TM predicts that W2V2STe7 (space group P3m1, #156) ((0001) in-plane biaxial strain of +1%) has an average DOS within approximately ±0.4 eV of the Fermi level of 0.300 states/eV per atom, a spin polarization near the Fermi level of -8.96 % and a highest spin moment of any atom of 0.974 μB.

vdW-DF2 gives CoNi2 (space group C2/m, #12) a calculated band gap of 0.00 eV.

MACE-MPA-0 (machine-learned potential) gives HfZr2Pt4Bi4 (space group I-42m, #121) (shear strain of +1.12% between the [100] and [001] directions) a strain energy per atom of 0.360 meV atom⁻¹ and a shear stress τ of 0.408 GPa.

r2SCAN+rVV10 gives Lu2Cu2SrPbTe6 (space group Amm2, #38) a calculated band gap of 0.97 eV.

HSE06 predicts that BaPdAuGa (space group R3m) has a Debye temperature from elastic constants of 174.5 K.

MACE-MPA-0 (machine-learned potential) predicts that Mo2Co4PtGeSi4 (space group I4mm, #107) has a minimum optical phonon frequency ω_min at the Γ point (imaginary modes negative) of 76.38 cm^-1.

v2-sregTM predicts that orthorhombic ZnSiN2 (space group Pna21) has a threshold energy for strong absorption (10 per micrometer) of 4.901 eV, a reflectivity at 589 nm of 15.58 %, an optical constant n at 589 nm of 2.304, a 589 nm extinction coefficient of 0.000, an optical constant n at 193 nm of 2.887 and a 193 nm extinction coefficient of 1.141. When ZnSiN2 (Pna21) is measured, the refractive index is 2.18 (film, at 676.4 nm, in the basal plane, TM guided mode, assumed to be n_y).

MACE-MPA-0 (machine-learned potential) gives TaCu3 (space group Pmmn, #59) a Debye temperature from elastic constants of 320.6 K.

HSE06 predicts that Al2WO6 (space group P-31m, #162) has an a-axis lattice constant of 4.749 angstrom, a cell length c of 4.271 angstrom, a ρ of 6.645 g/cm3 and an avg. NN distance r_NN of 1.896 angstrom.

PBEsol+DMFT predicts that Mn3Rh (space group P-4m2, #115) (shear strain of +1.8% between the [001] and [110] directions) has a largest lasting magnetic moment of any d shell in the paramagnetic regime of 1.726 μB, a max. d-shell μ_inst of 2.638 μB and a quasiparticle mass enhancement of 3.692.

N12-SX predicts that SnZnSi2O6 (space group R3) (on the lattice of SnZnGe2O6) (remark: doubtful: the result may have an error that comes from the set-up or the analysis) has a threshold energy for strong absorption (10 per micrometer) of 4.589 eV.

MACE-MPA-0 (machine-learned potential) predicts that Sn9Si7 (space group P3m1, #156) has a volume per atom of 28.4 A^3/atom.

PBEsol gives Cd3STe2 (space group Imm2) a volume per atom of 30.8 A^3/atom.

r²SCAN predicts that CaMgV2O7 (space group C2, #5) has a K_0 of 87 GPa.

r²SCAN predicts that Zn4As3P5 (space group P1, #1) has a directionally averaged hole effective mass (harmonic mean) of 0.495 m_e.

PET-OMat-S (machine-learned potential) predicts that Co5Al6 (space group Immm) (+0.8% uniaxial strain along [100]) has a volume per atom of 12.5 A^3/atom.